First-principles data

## hcp Ti
DFT (r2SCAN) results
remark: the lattice has imaginary phonons at 295 K in one or more functionals
lattice constant a: 2.936 Å
lattice parameter c: 4.638 Å
expt.: a = 2.95 Å (α, 298 K)

## AlHCl* ⟶ AlH* + Cl* at the Al-terminated (110) facet of γ-phase TiAl
harmonic transition-state theory on optB88-vdW//rev-vdW-DF2 results
remark: the same calculation in rev-vdW-DF2 missed its lab check on barriers
log10(kf/s⁻¹) at 200 °C: 10.3
log10(kf/s⁻¹) at 300 °C: 10.8
log10(kf/s⁻¹) at 400 °C: 11.1
log10 of the backward rate constant in site⁻¹ s⁻¹ at 300 °C and unit coverages: 11.9

## the reaction SiBrN(CH3)2* → N(CH3)2* + SiBr* on Si-terminated hexagonal MoSi2(10-11)
r2SCAN+rVV10//rev-vdW-DF2 results
remark: not checked against measurements
reaction energy with each species adsorbed separately: -0.10 eV

## amorphous Al2O3 surface bearing 7.2 OH groups per nm², BCl3 adsorbed, 1.11 nm² of surface per supercell
HSE06-D3(BJ)//r2SCAN+rVV10 results
remark: not checked against measurements; includes a surface proton's move; one patch of a glass that a learned potential made; the slab has a lower form
molecular E_ads, negative for exothermic adsorption: -1.97 eV

## the gas-phase dissociation PBr3 → PBr2 + Br
B2GP-PLYP-D3(BJ)//ωB97X-D3(BJ) results
remark: not checked against measurements
BDE at 0 K: 2.52 eV

## the aqueous reaction CH3C(O)OOH + GeH(SiH3)3 → CH3COOH + Ge(OH)(SiH3)3, undissociated molecules at 1 mol/L in pure water, no explicit solvent
LC-ωPBE-D3(BJ)/SMD//B3LYP-D4 results
remark: checked against only a few measurements
ΔG at 25 °C: -344.6 kJ mol⁻¹

## zinc-blende InAs in F-43m, Sb on As's site, with the pure elements as reservoirs
hybrid DFT (HSE06) results
remark: not checked against measurements
formation energy ΔEf with the Fermi level at the center of the bandgap: 0.47 eV
ground-state defect charge for EF − EV = Eg/2: 0.00 e
defect formation energy of the 0 charge state for EF at the valence band edge: 0.47 eV

## Si36F8O68 model of FSG (SiOF) containing 7 atom % F, reaction Si-O + H2O → Si-OH + H-O of one molecule with one Si-O bond, site selected as typical, Si–O distance 1.62 Å, first shell of 4 O for the attacked Si and 2 Si for the leaving O, Si–O–Si = 150°
PBE0-D3(BJ) on r2SCAN+rVV10 geometries results
remark: the glass is a bond-switching model
calculated zone-center band gap of the bare supercell before adding the molecule: 8.47 eV
calculated Γ-point electronic gap of the cell in the initial state (molecule in place, not yet reacted): 7.64 eV
calculated electronic gap of the cell at k = 0 in the transition state (TS): 8.03 eV
calculated zone-centre energy gap of the cell at the product geometry: 8.10 eV

## MgAl2O4 spinel in Fd-3m, Cu on Al's site
hybrid DFT (HSE06) results
remark: this method missed its lab check
highest stable charge state: 1 e
lowest thermodynamically stable charge state: -2 e

## β-Si3N4 in P63/m, C on N's site next to C on Si's site, charge 0, spin 1/2, on the N site with 3 Si at a mean 1.73 Å, about Cs symmetry, nucleus: N with 1 C at 1.53 Å and 2 Si at 1.77 Å, 2.51 Å from the atom with the most spin, mean of 2 alike
PBEsol on HSE06 geometries results
¹⁴N isotropic hyperfine coupling constant: 9.78 MHz
axial part b of the ¹⁴N hyperfine interaction (A∥ = a_iso + 2b): 1.77 MHz
site spin magnetisation (Voronoi-cell integration): 0.032 electrons

## gas-phase dissociative ionization e⁻ + HfF4(OMe2) → HfF4 + Me2O⁺ + 2 e⁻
r2SCAN-D4//ωB97X-D3(BJ) results
remark: not checked against measurements
thermodynamic threshold energy at 0 K: 10.35 eV

## hexagonal TiB2 in P6/mmm, glide by [0001] on the (11-20) slip plane, interplanar spacing 1.51 Å at the slip plane
PBEsol on r2SCAN geometries results
remark: not checked against measurements
unstable stacking energy, atoms relaxed laterally as well as along the fault normal: 4670 mJ/m²

## the gas-phase reaction Pt(MeCp)Me3 + H2 → PtHMe3 + MeCpH
ωB97M-V//PBE0-D3(BJ) results
remark: not checked against measurements; a species has a lower, rearranged form
enthalpy of reaction at 298 K: 169.9 kJ mol⁻¹
reaction Gibbs energy, ΔrG, at T = 298 K and p = 1 bar: 147 kJ mol⁻¹
reaction Gibbs energy, ΔrG, at T = 500 K and p = 1 bar: 132 kJ mol⁻¹
reaction Gibbs energy, ΔrG, at T = 700 K and p = 1 bar: 118 kJ mol⁻¹

## gas-phase dissociative ionization e⁻ + SnH(NMe2) → Sn(NMe2) + H⁺ + 2 e⁻
ωB97M-V//ωB97X-D3(BJ) results
remark: not checked against measurements
thermodynamic threshold energy at 0 K: 16.18 eV

## the gas-phase dissociative electron attachment e⁻ + PbI4 → PbI3 + I⁻
ωB97M-V//ωB97X-D3(BJ) results
remark: not checked against measurements
thermodynamic threshold energy at 0 K: -1.41 eV

## clean (001)-oriented C54 TiSi2 surface, C atom (bonded to 3 H and Si; one of 2 alike) of intact adsorbed SiMe2(NMe2)2, at a coverage of 0.64/nm²
r2SCAN ΔSCF on r2SCAN+rVV10 geometries results
remark: its lab check passed, but had no case like this; the thin slab distorts; the surface is metastable, as it has a lower form; the hole is probably overscreened in this small cell
C 1s XPS peak position on a Fermi-referenced binding-energy scale calibrated with one measured line: 285.15 eV